the gas-phase oxidative addition Rh(EtCp)(CO) + H2S → RhH(EtCp)(SH)(CO); ωB97X-D3(BJ); Hirshfeld charge of Rh in the first reactant 0.21 e; second reactant's reacting S–H bond length 1.34 angstrom; MBO(S–H) for the reacting bond in the second reactant 0.99; sulfur partial charge in reactant 2 (Hirshfeld scheme) -0.13 e
the gas-phase oxidative addition RhH(PF3)3 + SiH2Cl2 → RhH(SiH2Cl)Cl(PF3)3; ωB97X-D3(BJ); Hirshfeld charge of Rh in the first reactant -0.06 e; second reactant's reacting Si–Cl bond length 2.04 angstrom; MBO(Si–Cl) for the reacting bond in the second reactant 1.18; silicon partial charge in reactant 2 (Hirshfeld scheme) 0.35 e
gas-phase reaction Rh(C₂H₄)₂(acac) + Si₂H₆ → Rh(C₂H₄)₂(SiH₃)₂(acac), acac: acetylacetonate; ωB97X-D3(BJ); Hirshfeld charge of Rh in the first reactant 0.36 e; Si–Si distance of the second reactant's reacting bond 2.33 angstrom; Mayer bond order of the reacting Si–Si bond in the second reactant 0.95; reaction-site Si charge in the second reactant from Hirshfeld population analysis 0.2 e
gas-phase oxidative addition Rh(EtCp) + HBr → RhH(EtCp)Br; ωB97X-D3(BJ); Hirshfeld charge of Rh in the first reactant 0.23 e; second reactant's reacting Br–H bond length 1.42 angstrom; MBO(Br–H) for the reacting bond in the second reactant 0.99; bromine partial charge in reactant 2 (Hirshfeld scheme) -0.10 e